Relaxed structures from a DFT study of N on O's site near the interface of SiO2 on Si3N4

They can include metastable forms and reference structures, such as a clean host or a free molecule. Learned potentials proposed many of the starting structures, and made any amorphous part.

A periodic cell (H11N82O74Si97, charge -3), relaxed in r2SCAN:
264
Lattice="11.3 0 0 0 11.3 0 0.0291 0.0511 25.4063" pbc="T T T"
O 6.292 10.102 0.114
Si 6.94 8.598 0.231
N 1.816 6.482 0.331
Si 3.258 9.726 0.291
O 10.578 10.632 0.292
N 8.858 6.017 0.373
N 10.762 7.917 0.452
Si 9.645 2.27 0.672
O 5.024 5.923 0.799
N 4.216 8.357 0.802
O 11.103 2.958 0.909
N 1.718 9.281 0.856
Si 1.172 2.033 1.054
Si 6.166 4.789 1.061
N 3.814 11.149 1.059
N 8.314 3.095 1.285
Si 3.508 3.84 1.315
Si 5.545 10.904 1.263
Si 9.976 6.609 1.366
N 6.306 1.032 1.592
O 2.581 2.549 1.652
N 5.111 3.504 1.706
N 9.294 0.871 1.812
N 6.671 7.97 1.822
Si 10.659 11.142 1.869
N 11.23 5.521 1.989
Si 1.536 6.141 1.954
Si 7.806 1.595 2.072
N 0.701 0.904 2.215
N 2.741 4.974 2.315
Si 5.074 8.415 2.362
N 7.088 5.267 2.468
Si 1.335 9.2 2.556
Si 5.549 2.155 2.701
Si 8.059 3.904 2.794
N 11.013 9.781 2.833
N 5.234 10.058 2.781
Si 7.45 6.916 2.939
N 9.194 7.128 2.933
H 10.304 9.058 2.921
Si 3.786 11.025 2.859
N 1.513 7.555 3.063
N 7.102 2.539 3.402
Si 11.007 4.633 3.433
H 3.666 6.895 3.47
N 2.409 10.2 3.481
N 4.334 1.267 3.597
N 0.908 3.437 3.726
N 9.522 3.852 3.717
N 4.447 7.496 3.681
Si 0.737 1.708 3.837
Si 2.413 4.254 3.833
H 9.751 1.845 4.131
N 10.508 1.277 4.474
Si 9.7 6.723 4.548
N 11.205 5.997 4.64
N 6.874 7.375 4.577
N 2.461 5.678 4.714
Si 1.381 6.926 4.717
N 2.001 1.151 4.883
N 3.477 3.532 4.957
Si 3.567 1.87 5.08
N 8.488 5.543 5.142
Si 1.938 10.722 5.085
H 7.477 2.431 5.199
Si 5.291 7.218 5.155
Si 9.084 4.004 5.448
N 0.39 10.414 5.683
Si 10.351 0.311 5.827
N 8.145 2.672 5.94
Si 3.351 4.988 5.946
Si 7.83 6.845 5.929
N 9.316 7.767 5.87
N 4.905 5.677 6.01
H 5.631 10.724 6.117
N 1.896 7.697 6.202
N 3.132 10.136 6.186
N 8.994 10.661 6.289
H 10.942 4.931 6.359
N 5.115 8.291 6.546
N 4.254 1.53 6.622
N 10.256 4.235 6.626
Si 3.4 8.529 6.792
Si 4.416 11.109 6.834
Si 9.367 9.068 6.919
N 10.805 0.828 7.364
N 2.32 5.141 7.352
Si 5.845 5.263 7.415
N 7.039 6.559 7.399
Si 0.44 10.635 7.403
Si 7.535 2.459 7.532
N 6.134 3.545 7.566
Si 1.869 6.768 7.726
N 6.873 0.828 7.838
N 7.755 9.15 7.764
Si 8.069 10.885 7.769
Si 6.371 8.144 7.863
N 10.835 9.268 7.946
Si 4.745 2.551 8.033
N 1.694 0.182 8.205
Si 10.321 3.73 8.227
N 0.656 3.105 8.255
N 3.217 7.657 8.299
Si 0.569 1.446 8.542
N 8.971 2.683 8.511
N 4.37 10.748 8.521
Si 2.016 4.014 8.618
N 4.955 5.519 8.836
N 3.347 3.066 8.864
N 0.621 6.932 8.913
Si 5.72 0.347 9.152
N 8.914 11.159 9.239
Si 0.324 8.595 9.303
Si 4.332 6.985 9.434
Si 2.761 10.901 9.418
N 10.253 4.841 9.538
N 5.643 8.123 9.469
N 5.271 1.888 9.59
H 5.278 4.921 9.587
Si 9.433 1.472 9.678
N 1.775 9.494 9.875
N 11.095 1.34 10.08
N 1.736 4.821 10.124
H 9.426 4.756 10.11
Si 0.271 5.722 10.165
N 6.454 10.637 10.288
Si 3.728 2.193 10.377
N 2.937 0.752 10.609
Si 8.024 11.181 10.693
Si 5.831 9.144 10.839
N 10.912 8.698 10.854
N 8.331 1.585 10.986
N 3.865 6.475 11.018
H 8.797 7.068 10.985
Si 2.934 4.979 11.32
Si 1.147 9.32 11.473
Si 0.643 1.301 11.681
N 3.719 3.459 11.66
Si 9.978 7.559 11.713
N 11.158 6.25 11.792
N 4.421 9.16 11.901
O 6.975 8.733 11.953
Si 3.716 7.627 12.289
N 0.825 10.736 12.296
N 8.575 10.789 12.291
N 2.011 8.034 12.412
Si 8.853 1.222 12.567
O 2.22 5.413 12.738
N 10.433 1.696 12.752
Si 1.135 6.618 12.895
O 5.595 4.673 12.981
Si 7.321 9.949 13.017
N 5.961 11.051 13.065
Si 4.43 3.527 13.259
N 9.582 8.175 13.275
Si 4.484 10.231 13.308
H 10.111 9.03 13.438
O 3.164 11.106 13.601
O 7.788 1.699 13.724
O 5.174 2.185 13.71
N 4.626 7.017 13.74
Si 1.563 10.82 13.792
Si 5.982 5.937 13.908
O 7.436 6.725 13.876
Si 6.312 1.121 14.017
Si 11.314 1.979 14.128
O 1.024 3.237 14.313
O 0.766 6.874 14.477
Si 8.384 7.94 14.472
O 3.497 3.82 14.617
O 0.814 0.645 14.67
N 7.493 9.413 14.658
O 1.372 9.481 14.705
N 4.765 9.508 14.901
Si 4.438 7.883 15.218
O 10.212 2.275 15.297
O 6.183 5.168 15.341
Si 2.161 3.354 15.443
Si 1.439 8.044 15.402
O 6.258 0.48 15.529
Si 6.195 10.135 15.639
O 2.955 7.617 15.777
O 9.093 7.743 15.921
O 2.378 1.92 16.253
O 5.523 7.383 16.355
O 1.52 4.406 16.569
Si 6.276 5.984 16.721
O 10.42 5.745 16.836
Si 10.224 2.017 16.857
O 0.763 8.216 16.869
O 8.726 1.553 17.195
Si 9.257 6.796 17.213
Si 1.654 0.9 17.339
O 0.046 0.955 17.32
O 6.109 9.905 17.267
O 7.76 6.153 17.362
Si 0.168 4.677 17.457
O 1.944 10.571 17.451
O 10.588 3.349 17.689
O 5.441 5.113 17.758
Si 1.181 9.251 18.055
O 4.675 2.764 18.361
Si 7.945 1.768 18.57
O 7.253 3.235 18.635
O 9.645 7.524 18.629
Si 5.81 10.738 18.627
O 6.808 0.676 18.719
O 2.242 1.544 18.722
Si 5.774 3.895 18.744
O 11.067 9.721 18.709
O 4.356 0.134 18.785
O 0.521 5.206 18.935
Si 3.802 1.625 19.117
O 2.042 8.402 19.179
Si 9.968 8.851 19.52
O 9.028 1.465 19.722
O 8.551 9.583 19.763
O 6.022 9.822 19.957
O 3.774 6.539 20.14
O 5.696 4.612 20.186
Si 0.695 4.999 20.523
Si 2.471 7.472 20.458
O 3.895 2.125 20.653
O 1.799 3.821 20.689
Si 7.37 9.819 20.865
O 1.295 6.455 20.979
O 10.609 8.738 21.023
Si 4.782 5.627 21.055
Si 8.972 0.964 21.255
O 10.623 4.549 21.309
Si 3.091 3.255 21.483
O 7.671 11.296 21.519
O 10.258 0.046 21.591
O 2.905 8.449 21.69
O 3.934 4.564 21.947
O 5.689 6.612 21.924
O 8.96 2.376 22.04
O 7.293 8.674 22
Si 10.866 9.942 22.116
O 1.15 10.247 22.324
Si 10.016 3.543 22.485
O 2.636 2.459 22.786
Si 6.796 7.354 22.844
Si 2.219 9.196 22.946
O 11.283 2.679 22.988
O 8 6.332 23.133
O 10.183 9.456 23.485
Si 1.399 2.944 23.679
O 9.299 4.281 23.709
O 1.461 4.624 23.736
O 1.307 8.143 23.775
O 3.705 6.545 23.999
O 3.256 9.824 24.034
N 6.157 7.759 24.382
Si 8.296 5.359 24.456
Si 2.556 5.512 24.574
H 9.547 1.813 24.716
O 1.519 1.879 24.896
O 6.851 4.67 24.962
Si 4.743 7.157 25.134
Si 10.017 9.295 25.09
O 3.369 4.239 25.167
O 8.475 9.028 25.325
Si 1.096 8.003 25.377

A periodic cell (H11N82O74Si97, charge -1), relaxed in r2SCAN:
264
Lattice="11.3 0 0 0 11.3 0 0.0291 0.0511 25.4063" pbc="T T T"
O 6.272 10.108 0.134
Si 6.919 8.605 0.237
N 1.795 6.479 0.342
Si 3.237 9.723 0.305
O 10.563 10.63 0.295
N 8.852 5.982 0.383
N 10.74 7.917 0.459
Si 9.618 2.269 0.672
O 5.008 5.921 0.802
N 4.195 8.353 0.813
O 11.074 2.955 0.93
N 1.698 9.277 0.872
Si 1.149 2.037 1.057
Si 6.148 4.784 1.053
N 3.787 11.146 1.086
N 8.283 3.085 1.29
Si 3.488 3.84 1.327
Si 5.52 10.899 1.284
Si 9.959 6.604 1.364
N 6.276 1.024 1.623
O 2.552 2.555 1.676
N 5.09 3.5 1.72
N 9.271 0.868 1.816
N 6.649 7.971 1.831
Si 10.637 11.139 1.866
N 11.211 5.521 2.007
Si 1.517 6.136 1.961
Si 7.782 1.587 2.081
N 0.683 0.901 2.222
N 2.727 4.977 2.339
Si 5.049 8.41 2.366
N 7.063 5.265 2.472
Si 1.306 9.195 2.563
Si 5.525 2.155 2.719
Si 8.03 3.9 2.789
N 10.986 9.784 2.845
N 5.206 10.049 2.807
Si 7.424 6.911 2.933
N 9.167 7.124 2.94
H 10.278 9.056 2.909
Si 3.762 11.016 2.879
N 1.484 7.552 3.078
N 7.082 2.536 3.42
Si 10.978 4.63 3.44
H 3.642 6.873 3.455
N 2.383 10.189 3.509
N 4.307 1.263 3.634
N 0.879 3.436 3.749
N 9.491 3.85 3.727
N 4.411 7.484 3.685
Si 0.71 1.708 3.829
Si 2.385 4.252 3.845
H 9.72 1.847 4.072
N 10.467 1.289 4.455
Si 9.665 6.724 4.548
N 6.837 7.368 4.588
N 2.422 5.674 4.74
N 11.168 5.996 4.663
Si 1.343 6.922 4.716
N 1.955 1.146 4.914
N 3.435 3.525 4.994
Si 3.525 1.862 5.099
Si 5.254 7.203 5.148
Si 1.893 10.717 5.088
H 7.418 2.45 5.195
N 8.457 5.542 5.155
Si 9.04 4.001 5.442
N 0.328 10.405 5.673
Si 10.283 0.307 5.777
Si 7.789 6.835 5.932
N 9.271 7.769 5.882
N 8.068 2.693 5.959
Si 3.312 4.985 5.959
N 4.87 5.664 6.033
N 1.853 7.702 6.215
N 3.073 10.143 6.238
H 10.899 4.928 6.327
N 8.921 10.68 6.282
H 5.558 10.675 6.416
N 10.216 4.237 6.625
N 5.067 8.272 6.556
N 4.177 1.534 6.688
Si 3.356 8.52 6.79
Si 9.292 9.079 6.906
Si 4.284 11.129 6.963
N 10.741 0.85 7.315
N 2.282 5.167 7.38
Si 5.796 5.271 7.439
N 7.005 6.554 7.416
Si 0.364 10.637 7.375
Si 7.473 2.486 7.545
N 6.069 3.542 7.658
Si 1.828 6.793 7.737
N 7.694 9.166 7.765
Si 7.984 10.896 7.753
N 6.801 0.868 7.925
Si 6.327 8.136 7.854
N 10.763 9.293 7.964
Si 4.679 2.547 8.087
N 1.636 0.201 8.156
Si 10.264 3.784 8.229
N 0.597 3.148 8.293
N 3.167 7.689 8.328
Si 0.535 1.486 8.414
N 8.93 2.715 8.511
Si 1.964 4.061 8.636
N 4.223 10.841 8.698
N 3.274 3.087 8.891
N 4.904 5.538 8.861
N 0.59 6.954 8.952
Si 5.668 0.37 9.239
N 8.88 11.172 9.198
Si 0.245 8.608 9.306
Si 4.295 7.014 9.443
Si 2.605 10.962 9.438
N 5.614 8.147 9.473
Si 9.407 1.47 9.598
N 10.226 4.854 9.575
H 5.28 4.983 9.621
N 5.105 1.858 9.718
N 1.703 9.544 9.882
N 11.09 1.266 9.981
H 9.352 4.874 10.079
N 1.706 4.825 10.174
Si 0.245 5.737 10.202
N 6.468 10.651 10.31
Si 3.575 2.294 10.422
N 2.422 0.989 10.681
Si 8.054 11.182 10.684
Si 5.863 9.141 10.846
N 10.903 8.69 10.899
N 8.439 1.584 10.998
N 3.859 6.497 11.041
H 8.792 7.056 11.049
Si 0.657 0.862 11.379
Si 2.925 5.021 11.357
Si 1.174 9.214 11.475
N 3.675 3.478 11.72
N 11.161 6.25 11.842
Si 9.974 7.545 11.772
O 7.034 8.743 11.941
N 4.46 9.185 11.919
N 8.704 10.755 12.243
Si 3.761 7.644 12.32
N 0.948 10.678 12.29
N 2.032 8.012 12.412
Si 9.084 1.169 12.505
N 10.784 1.597 12.608
O 2.228 5.412 12.789
O 5.621 4.747 12.926
Si 1.146 6.61 12.938
Si 7.431 9.943 13.009
N 6.084 11.072 13.045
Si 4.54 3.546 13.256
N 9.622 8.169 13.329
Si 4.605 10.254 13.322
H 10.187 8.991 13.52
O 3.26 11.143 13.543
O 5.424 2.255 13.607
O 8.052 1.629 13.701
N 4.66 7.056 13.755
Si 1.698 10.751 13.814
Si 6.019 5.971 13.911
O 7.468 6.76 13.896
Si 6.512 1.147 13.975
Si 0.124 1.895 14.139
O 1.228 3.066 14.168
O 0.83 6.875 14.521
Si 8.421 7.952 14.529
O 0.9 0.56 14.644
O 3.619 3.757 14.624
O 1.525 9.423 14.688
N 7.569 9.448 14.659
N 4.843 9.549 14.905
O 10.282 2.233 15.211
Si 4.518 7.918 15.248
O 6.207 5.163 15.317
Si 2.262 3.289 15.413
O 6.385 0.532 15.488
Si 1.529 8.013 15.463
Si 6.281 10.19 15.645
O 3.05 7.617 15.835
O 9.125 7.774 15.97
O 2.438 1.868 16.235
O 5.639 7.399 16.33
O 1.526 4.354 16.446
Si 6.34 5.967 16.711
Si 10.247 2.011 16.807
O 10.504 5.779 16.805
O 0.811 8.231 16.883
O 8.745 1.573 17.135
Si 9.315 6.785 17.235
O 0.086 0.969 17.259
O 7.835 6.097 17.328
O 6.152 9.95 17.253
Si 1.694 0.896 17.364
Si 0.219 4.669 17.406
O 1.964 10.572 17.47
O 10.591 3.368 17.581
O 5.479 5.123 17.742
Si 1.204 9.256 18.096
O 4.693 2.79 18.369
Si 7.98 1.785 18.537
O 7.285 3.251 18.605
Si 5.835 10.768 18.627
O 6.834 0.703 18.685
O 2.265 1.575 18.723
Si 5.807 3.911 18.746
O 9.693 7.492 18.655
O 11.074 9.713 18.711
O 4.378 0.161 18.761
O 0.607 5.134 18.887
Si 3.83 1.646 19.131
O 2.071 8.409 19.195
Si 9.985 8.836 19.542
O 9.075 1.457 19.667
O 8.556 9.547 19.756
O 6.037 9.84 19.941
O 3.786 6.531 20.148
O 5.731 4.633 20.18
Si 0.725 4.975 20.498
Si 2.486 7.463 20.473
O 3.923 2.119 20.669
O 1.834 3.811 20.697
O 1.29 6.446 20.938
Si 7.382 9.822 20.86
O 10.629 8.736 21.036
Si 4.803 5.629 21.063
Si 8.998 0.97 21.215
O 10.64 4.537 21.262
Si 3.119 3.249 21.505
O 7.692 11.31 21.474
O 10.275 0.047 21.567
O 2.9 8.433 21.712
O 5.694 6.625 21.93
O 8.972 2.387 21.984
O 3.971 4.554 21.954
O 7.285 8.696 22.009
Si 10.872 9.95 22.125
O 1.155 10.251 22.336
Si 10.019 3.551 22.453
O 2.645 2.459 22.803
Si 6.793 7.372 22.854
O 11.281 2.686 22.974
Si 2.213 9.192 22.96
O 8.001 6.358 23.148
O 10.168 9.471 23.486
Si 1.393 2.948 23.675
O 9.285 4.288 23.671
O 1.455 4.629 23.728
O 1.291 8.145 23.787
O 3.688 6.546 24.006
O 3.245 9.821 24.053
Si 8.288 5.355 24.447
N 6.14 7.768 24.39
Si 2.539 5.513 24.579
H 9.529 1.821 24.712
O 1.497 1.892 24.902
O 6.839 4.669 24.958
Si 4.728 7.157 25.137
Si 9.997 9.296 25.088
O 3.344 4.24 25.184
O 8.457 9.024 25.332
Si 1.075 8 25.385

A periodic cell (H11N82O74Si97, charge -1), relaxed in r2SCAN:
264
Lattice="11.3 0 0 0 11.3 0 0.0291 0.0511 25.4063" pbc="T T T"
O 6.289 10.175 0.025
Si 6.913 8.68 0.066
N 1.867 6.465 0.328
N 10.793 7.853 0.304
Si 3.294 9.686 0.309
O 10.593 10.57 0.289
N 8.733 6.144 0.53
Si 9.634 2.176 0.649
O 5.039 5.867 0.721
N 4.27 8.322 0.793
O 11.091 2.868 0.874
N 1.746 9.242 0.863
Si 1.165 1.959 1.043
Si 6.093 4.667 1.018
N 3.821 11.107 1.102
N 8.335 3.033 1.28
Si 3.472 3.772 1.331
Si 10.153 6.617 1.335
Si 5.551 10.872 1.254
N 6.304 0.992 1.612
N 6.741 7.939 1.62
O 2.545 2.498 1.69
N 5.077 3.413 1.689
N 9.274 0.786 1.787
N 11.285 5.449 1.927
Si 10.653 11.078 1.869
Si 1.595 6.109 1.952
Si 7.797 6.668 1.993
Si 7.808 1.542 2.079
N 0.688 0.844 2.216
N 2.768 4.932 2.345
N 7.046 5.182 2.378
Si 5.192 8.33 2.362
Si 1.362 9.156 2.563
Si 5.54 2.091 2.723
Si 8.036 3.846 2.78
N 9.263 7.091 2.807
N 11.029 9.719 2.823
N 5.3 9.988 2.759
H 10.322 8.998 2.936
Si 3.832 10.939 2.898
N 1.507 7.508 3.059
N 7.092 2.504 3.402
Si 10.976 4.626 3.432
H 3.764 6.798 3.437
N 2.431 10.143 3.516
N 4.345 1.202 3.65
N 0.868 3.415 3.727
N 9.478 3.861 3.725
N 4.504 7.443 3.667
Si 0.707 1.682 3.822
Si 2.38 4.221 3.859
H 9.744 1.93 4.144
N 10.453 1.269 4.429
Si 9.565 6.73 4.49
N 11.108 6.004 4.587
N 2.386 5.644 4.742
Si 1.308 6.893 4.721
N 6.846 7.701 4.84
N 1.966 1.126 4.884
N 3.447 3.508 4.987
Si 3.534 1.841 5.103
N 8.349 5.585 5.077
Si 1.895 10.698 5.087
H 7.405 2.463 5.198
Si 5.311 7.284 5.198
Si 8.975 4.079 5.447
N 0.321 10.407 5.655
Si 10.265 0.294 5.766
Si 7.747 6.899 5.947
N 9.337 7.728 5.89
N 8.049 2.727 5.953
Si 3.326 4.994 5.96
N 4.87 5.681 6.043
N 1.815 7.676 6.221
N 3.038 10.125 6.259
N 8.911 10.662 6.276
H 10.761 5.088 6.389
H 5.539 10.658 6.388
N 4.165 1.511 6.689
N 10.115 4.354 6.66
N 4.987 8.271 6.664
Si 3.304 8.503 6.845
Si 9.286 9.053 6.889
Si 4.274 11.1 6.965
N 10.727 0.85 7.295
N 2.266 5.155 7.372
Si 0.356 10.639 7.365
Si 7.449 2.483 7.539
Si 5.792 5.279 7.453
N 7.029 6.519 7.483
N 6.043 3.532 7.661
Si 1.783 6.768 7.747
N 7.698 9.146 7.786
Si 7.978 10.874 7.753
N 6.79 0.853 7.918
Si 6.319 8.11 7.867
N 10.761 9.299 7.958
Si 4.658 2.541 8.086
N 1.617 0.214 8.155
Si 10.225 3.8 8.233
N 0.558 3.161 8.257
Si 0.509 1.496 8.4
N 3.09 7.672 8.375
N 8.91 2.708 8.496
Si 1.939 4.053 8.625
N 4.206 10.835 8.702
N 3.24 3.066 8.885
N 4.866 5.528 8.867
N 0.532 6.939 8.954
Si 5.654 0.365 9.235
N 8.872 11.176 9.199
Si 0.225 8.605 9.302
Si 4.266 7.009 9.448
Si 2.586 10.965 9.436
N 5.589 8.139 9.492
Si 9.388 1.478 9.595
N 10.205 4.814 9.616
H 5.268 4.998 9.633
N 5.086 1.852 9.717
N 1.681 9.551 9.883
N 11.075 1.283 9.975
H 9.3 4.945 10.045
N 1.684 4.817 10.169
Si 0.218 5.723 10.209
N 6.455 10.65 10.314
Si 3.557 2.29 10.42
N 2.405 0.986 10.687
Si 8.042 11.185 10.68
Si 5.848 9.138 10.849
N 10.886 8.694 10.898
N 8.421 1.59 10.994
H 8.776 7.057 11.049
N 3.838 6.493 11.053
Si 0.642 0.868 11.371
Si 2.904 5.021 11.353
Si 1.155 9.219 11.473
N 3.659 3.478 11.719
N 11.142 6.251 11.847
Si 9.959 7.548 11.768
N 4.449 9.188 11.932
O 7.02 8.751 11.951
N 8.692 10.766 12.244
Si 3.745 7.647 12.323
N 0.926 10.683 12.29
N 2.014 8.017 12.418
Si 9.068 1.181 12.499
N 10.771 1.606 12.607
O 2.205 5.407 12.787
O 5.609 4.752 12.933
Si 1.129 6.611 12.936
Si 7.42 9.955 13.008
N 6.072 11.082 13.053
Si 4.521 3.554 13.253
N 9.616 8.178 13.326
Si 4.596 10.259 13.328
H 10.167 9.014 13.499
O 3.247 11.139 13.549
O 5.4 2.264 13.623
O 8.035 1.647 13.695
N 4.655 7.065 13.761
Si 1.682 10.755 13.808
Si 6.012 5.98 13.909
O 7.462 6.77 13.895
Si 6.499 1.161 13.976
Si 0.106 1.901 14.14
O 1.188 3.094 14.199
O 0.821 6.87 14.523
Si 8.416 7.963 14.522
O 0.906 0.579 14.641
O 3.597 3.778 14.622
O 1.495 9.432 14.69
N 7.568 9.46 14.661
N 4.844 9.565 14.92
O 10.257 2.203 15.219
Si 4.516 7.933 15.249
O 6.212 5.181 15.321
Si 2.248 3.309 15.42
Si 1.522 8.015 15.45
O 6.387 0.547 15.494
Si 6.288 10.204 15.647
O 3.045 7.632 15.828
O 9.123 7.777 15.964
O 2.451 1.884 16.23
O 5.63 7.419 16.342
O 1.52 4.36 16.482
Si 6.335 5.99 16.712
Si 10.256 1.99 16.813
O 10.491 5.784 16.834
O 0.819 8.224 16.882
O 8.779 1.51 17.188
Si 9.307 6.806 17.238
Si 1.719 0.896 17.345
O 0.113 0.969 17.262
O 6.193 9.974 17.265
Si 0.2 4.667 17.427
O 7.822 6.128 17.352
O 2.005 10.573 17.438
O 10.576 3.36 17.577
O 5.465 5.137 17.733
Si 1.241 9.263 18.068
O 4.705 2.77 18.324
O 7.295 3.267 18.535
Si 7.997 1.805 18.562
O 9.693 7.538 18.647
Si 5.871 10.779 18.641
O 2.284 1.56 18.715
Si 5.809 3.9 18.696
O 11.116 9.75 18.673
O 4.404 0.15 18.77
O 6.856 0.725 18.752
O 0.558 5.121 18.925
Si 3.85 1.639 19.111
O 2.101 8.416 19.18
Si 10.022 8.89 19.505
O 9.063 1.575 19.745
O 8.612 9.634 19.738
O 6.086 9.86 19.965
O 3.825 6.531 20.134
O 5.733 4.58 20.15
Si 0.737 4.992 20.529
Si 2.528 7.474 20.454
O 3.944 2.134 20.643
O 1.839 3.818 20.709
O 1.333 6.461 20.936
Si 7.445 9.86 20.858
Si 4.836 5.603 21.026
O 10.688 8.803 20.991
Si 9.03 1.04 21.275
O 10.674 4.58 21.36
Si 3.138 3.251 21.489
O 7.756 11.329 21.527
O 10.339 0.13 21.569
O 2.969 8.451 21.682
O 3.995 4.555 21.941
O 5.801 6.566 21.858
O 7.375 8.679 21.963
O 8.991 2.446 22.096
Si 10.95 10.015 22.073
O 1.237 10.283 22.303
Si 10.069 3.594 22.553
O 2.678 2.445 22.785
Si 6.841 7.368 22.791
Si 2.285 9.212 22.932
O 11.305 2.681 23.036
O 8.059 6.381 23.204
O 10.259 9.503 23.424
Si 1.446 2.919 23.69
O 1.491 4.604 23.728
O 1.372 8.146 23.744
O 9.415 4.38 23.825
O 3.727 6.501 23.966
O 3.302 9.818 24.052
N 6.125 7.791 24.278
Si 8.298 5.387 24.497
Si 2.588 5.48 24.567
H 9.509 1.75 24.684
O 1.571 1.838 24.895
O 6.901 4.637 24.959
Si 10.034 9.28 25.002
Si 4.761 7.14 25.092
O 8.475 9.009 25.145
O 3.36 4.189 25.186
Si 1.163 7.986 25.337
